Computed values

compound	space group	functional	remark	highest zone-center phonon frequency [cm-1]
MoCu2Al	P4/mmm, no. 123	DFT-HSE06	without LO-TO splitting	302